With scalar-relativistic CCSD(T), we obtain for a single gas-phase pair of neutral Co and Re atoms (lowest electronic state found, head-on collision, by centre-of-mass energy) (remark: not checked against measurements; lacks spin-orbit coupling, which matters here) a distance of closest approach (at 10 eV) of 1.487 Å, a distance of closest approach (at 30 eV) of 1.283 Å and a distance of closest approach (at 100 eV) of 1.058 Å.